We ran DFT-PBEsol on KAsHf2O6 [Amm2] (at 9 GPa) and found that its electron effective mass is 1.07 electron masses. We ran optB88-vdW on copper indium gallium oxide (Cu2InGaO4) [R-3m] and found that its electron effective mass is 0.45 electron masses. When lithium magnesium titanium sulfide (Li2MgTiS4) [I-4] is calculated with mBEEF, the electron effective mass is 2.51 electron masses. We ran DFT-PBEsol on Ga2CaSe2Te2 [Cccm] (+1.2% biaxial strain in the (001) plane) and found that its electron effective mass is 0.32 electron masses.